| Crystal | Case | Functional | Remark | Result |
|---|---|---|---|---|
| monoclinic HfO2 | vanadium substitutional on hafnium, charge +2, spin 1/2, about C1 symmetry, nucleus: V with 6 O at 1.73 to 2.25 Å, part of the defect, 2.85 Å from the atom with the most spin | PBEsol on HSE06 geometries | a lower, rearranged state exists | site spin magnetisation (Voronoi-cell integration) -0.009 electrons |
| 4H-CSi | Ru_i, 4H polytype, charge -1, spin 1/2, about C1 symmetry, nucleus: Ru with 4 C at 2.00 to 2.17 Å and 6 Si at 2.16 to 2.48 Å, part of the defect and with the most spin | HSE06 | - | site spin magnetisation (Voronoi-cell integration) 0.350 electrons; N_s↑ − N_s↓ in the atom's PAW sphere 0.001 electrons; PAW-sphere p spin population of the atom 0.009 electrons; integrated d spin density inside the atomic PAW sphere 0.322 electrons |